Computed values

[r2SCAN] sigma-5 (210)[001] symmetric tilt grain boundary in fcc Rh with Ni impurity, one Rh atom replaced by solute per 0.81 nm² of GB, 1.2 Å from the boundary plane (remark: this method missed its lab check): impurity segregation energy with respect to the substitutional position in bulk Rh (negative = attractive) = -0.18 eV